Simulation summary

- Ge₂STe [#6], P(S) center, 12.5% P doping: PBEsol a 4.133 angstrom, unit cell dimension b 3.938 angstrom, cell parameter along the c axis 5.801 angstrom, average bond length at the dopant site (3 nearest neighbors) 2.499 angstrom, relative variation of the volume per atom -1.292 %
- B20 chromium monosilicide, (0 0 1) surface, film thickness 4.5 Å: PBEsol (remark: doubtful) density of states N(E) averaged over approximately E_F ± 0.2 eV 0.570 states/eV per atom
- cadmium silicon arsenide (CdSiAs₂), (112̄0)-oriented film, ≈8-Å-thick layer, indices in the ordered crystal's lattice basis: PW91 IP 4.81 eV
- Ga2AlPAs2 [Imm2], (010) surface, 6.0 Å film: HSE06@PBE IP 5.80 eV
- KMnP [#129], (1 0 0) surface, film thickness 7.6 Å: PBE (remark: not the ground state) computed E_g 0.00 eV
- 3R-CaSi2 [R-3m]: PBE density of states N(E) averaged over approximately E_F ± 0.2 eV 0.234 states/eV per atom, mean Fermi speed 4.013 10⁵ m/s
- WAl5 [P6322], neutral W vacancy, 36-atom cell, Al-rich: r2SCAN+rVV10 (remark: doubtful: it includes the strain energy of another functional's geometry) E_form 1.87 eV
- FeIn2S4 [Fd-3m]: PBEsol density of states N(E) averaged over approximately E_F ± 0.4 eV 0.393 states/eV per atom, spin polarisation near the Fermi level -96.43 %, largest local spin magnetic moment μ_spin 3.252 μB
- TaNbMo₂Al₁₂ [#47], neutral Vac(Al) center (site 1 of 6), 32-atom supercell, referenced to the pure elements: PET-OMAD-S (machine-learned potential) E_form 0.99 eV
- NiTi₂ [#225]: LDA (remark: doubtful) mean Fermi speed 2.026 10⁵ m/s
- Al₂PAs [#160], (112̄0) surface, film thickness 6.0 Å: PBE+D3 (remark: doubtful: it includes the strain energy of another functional's geometry) E_surf 1.06 J m-2
- tungsten phosphide (WP) [#109], (1 0 0) surface, film thickness 9.6 Å: PBEsol mean NN distance 2.400 angstrom, vertical distance between the film's topmost and bottommost nuclei 8.385 angstrom, closest atom–atom distance 2.254 angstrom